{"formula": "clean α-Al2O3(0001) slab", "case": "surface Al atom (bonded to 3 O, and to I of the adsorbate; 0.3 Å above the adsorbate-free surface's top heavy atom) beside intact adsorbed SiH2I2, 0.73 nm⁻² coverage", "xc": "HSE06 ΔSCF on r²SCAN+rVV10 geometries", "remark": "its lab check passed, but had no case like this; at best metastable, as a reacted form is lower", "core-level Al 2p3/2 binding-energy shift (relative to the substrate's own line) [eV]": 0.23}
{"formula": "bare RuAl(110)", "case": "surface Al atom (bonded to 6 Ru and 3 Al, and to Sn of the adsorbate; 0.1 Å below the adsorbate-free surface's top heavy atom; one of 2 alike) beside intact adsorbed Sn(NMe2)4, coverage 1.00 per nm²", "xc": "PBEsol ΔSCF on r²SCAN+rVV10 geometries", "remark": "its lab check passed, but had no case like this; partly dissociated, with a bond stretched by over 18%; at best metastable, as a reacted form is lower", "core-level Al 2p3/2 binding-energy shift (relative to the substrate's own line) [eV]": 0.15}
{"formula": "pristine AlN (10-10) facet", "case": "surface Al atom (bonded to 3 N, and to F of the adsorbate; 0.1 Å below the adsorbate-free surface's top heavy atom; one of 2 alike) beside reacted SiF4 (split into F3Si (on Al and N) and F (on Al)), 1.08 nm⁻² coverage", "xc": "HSE06 ΔSCF on r²SCAN+rVV10 geometries", "remark": "its lab check passed, but had no case like this; other products may be lower", "core-level Al 2p3/2 binding-energy shift (relative to the substrate's own line) [eV]": 0.92}
{"formula": "bare NiAl(110)", "case": "surface Al atom (bonded to 6 Ni and 3 Al, and to Cl of the adsorbate; 0.1 Å above the adsorbate-free surface's top heavy atom) beside intact adsorbed MoOCl4, coverage 1.08 per nm²", "xc": "r²SCAN ΔSCF on r²SCAN+rVV10 geometries", "remark": "its lab check passed, but had no case like this; may be in another magnetic state; at best metastable, as a reacted form is lower", "core-level Al 2p3/2 binding-energy shift (relative to the substrate's own line) [eV]": 0.40, "initial-state part of the Al 2p3/2 shift (relative to the substrate's own line) [eV]": 0.52, "final-state (screening) part of the Al 2p3/2 shift (relative to the substrate's own line) [eV]": -0.12}